Calculated properties

HSE06 hybrid DFT gives trigonal YScAu2Ge2 in P3m1 (-0.8% equibiaxial strain in (0001)) a calculated band gap of 0.00 eV.
MACE-MPA-0 (machine-learned potential) predicts that trigonal Ta2HfSiC4 in P3m1 has a minimum optical phonon frequency ω_min at the Γ point (imaginary modes negative) of 36.14 1/cm.
DFT-LDA predicts that CuAsTe in Pmn21 (remark: doubtful: it includes the strain energy of another functional's geometry) has a formation enthalpy of 0.07 eV/atom.
DFT (PBEsol) gives orthorhombic SrCaPt2Mg in Imm2 a Debye temperature from elastic constants of 236.9 K.
DFT (PBEsol) predicts that trigonal RbNaPtF6 in P312 has a V/N of 18.5 Å³/atom.
DFT (PBEsol) predicts that TaNO in I41md has an energy relative to the P21/c phase of 104.2 meV per atom.
PET-OMat-S (machine-learned potential) predicts that BaPbTe2 in R-3m has a bulk modulus B of 32 GPa.
TASK predicts that monoclinic Au2Al2SeS3 in Cm has an electron effective mass of 0.49 m_e.